Simulation summary

| Compound | Space group | System | Functional | Remark | ⁹³Nb isotropic hyperfine coupling constant [MHz] |
|---|---|---|---|---|---|
| α-quartz silicon dioxide | #154 | Nb incorporated on the Si sublattice, charge 0, spin 1/2, about C2 symmetry, nucleus: Nb with 4 O at 1.89 to 1.90 Å, part of the defect and with the most spin | r2SCAN on HSE06 geometries | transition-metal guests' couplings missed their lab check; much of the isotropic part may be the PAW potential's error; the PAW potential put a test molecule's isotropic part far off; the orbital term is left out, and may be large; in a test radical the isotropic part was over 25% off the all-electron value | 274 |